First-principles data

r2SCAN+D4 run on TaSi2P4 (R3m) finished: energy of formation = -0.37 eV per atom
r2SCAN run on AlZnLi4As3 (#8) finished: energy of formation = -0.74 eV per atom